Calculated properties

When the reaction Mo(PhEt)2 → Mo(PhEt)* + PhEt (Mo(PhEt)2 = bis(ethylbenzene)molybdenum) on chlorinated monoclinic HfO2(-111), with 2.3 terminal Cl and 6.9 bridging Cl per nm² (1.31 nm² cell) is calculated with r2SCAN+rVV10 (remark: includes the strain of a crowded layer; the saddle may be that of another motion), the transition-state Bader charge of the reacting Cl atom is -0.70 e and the transition-state Bader charge of the reacting Mo atom is 1.30 e.